Computed values

Q: What does DFT (r2SCAN) give for CdGaSbSe (space group R3m)?
A: The average electron effective mass is 0.05 m_0.

Task: estimate the DFT (r2SCAN) result for Ba2N6IBr (space group Pm).
Answer: average electron effective mass 0.91 m_0

Q: What does rVV10 give for C18H8N4O2 (space group C2/m) (uniaxial strain ε = +1% along [100]) (remark: doubtful)?
A: The average electron effective mass is 1.32 m_0.

When unstrained BP (zincblende, F-43m) is measured, the electron mass is 0.67 m_e (300 K).
Task: estimate the HLE17 result for BP (boron monophosphide) (space group P6_3/mmc) (-1.5% biaxial strain parallel to (0001)) (remark: doubtful).
Answer: average electron effective mass 0.31 m_0